Computed values

Ima2 Ca2Al2O5(010) on Pca21 HfO2(110) by r²SCAN+rVV10 with HSE06 band edges => VBO (Ca2Al2O5 relative to HfO2) 0.59 eV, CBO (Ca2Al2O5 relative to HfO2) -0.16 eV